crystal, symmetry, system, method, remark, result
monoclinic hafnium dioxide, No. 14, "V(O)-H(i) pair, ground-state configuration in each charge state", HSE06, not checked against measurements, "relaxation volume (charge -1, Fermi level at the valence band top) 0.6 Å³; relaxation volume (charge -1, Fermi level at the conduction band bottom) 0.5 Å³; slope of the formation energy with tensile biaxial strain in the (001) plane (charge -1, Fermi level at the valence band top) -65 meV/%; slope of the formation energy with tensile strain under uniaxial stress along [100] (charge -1, Fermi level at the valence band top) -69 meV/%"
β-trisilicon tetranitride, -, "Si(N)-O(i) pair, ground-state configuration in each charge state", HSE06, not checked against measurements, "relaxation volume (charge -3, Fermi level at the valence band top) 10.2 Å³; relaxation volume (charge -3, Fermi level at the conduction band bottom) 3.6 Å³; slope of the formation energy with tensile biaxial strain in the (001) plane (charge -3, Fermi level at the valence band top) -143 meV/%; slope of the formation energy with tensile strain under uniaxial stress along [100] (charge -3, Fermi level at the valence band top, minimum over orientations) -240 meV/%; slope of the formation energy with tensile strain under uniaxial stress along [100] (charge -3, Fermi level at the valence band top, maximum over orientations) 124 meV/%"
Ge, Fd-3m, "S on Ge's site at the intrinsic stacking fault on (111), charge 0", r2SCAN (VASP), -, relaxation volume (far from the fault) 6.8 Å³
alpha-aluminium oxide, No. 167, "F(O)-V(Al) pair, ground-state configuration in each charge state", DD-r2SCAN, not checked against measurements, "relaxation volume (charge -1, Fermi level at the valence band top) 3.6 Å³; relaxation volume (charge -1, Fermi level at the conduction band bottom) -4.4 Å³"